- hydroxylated α-Al2O3(0001), with 15.3 bridging OH per nm², reaction O-AlH2(NEtMe2)* + H2O → O-AlH(OH)(NEtMe2)* + H2 (co-reactant's ligand exchange; following O-H* + AlH3(NEtMe2) → O-AlH2(NEtMe2)* + H2; the grafted Al is bonded to one O and one OH of the surface), 1.37 nm² cell: r²SCAN+rVV10 zero-point vibrational energy (ZPVE) correction to the adsorption energy of the reactant before it reacts 0.06 eV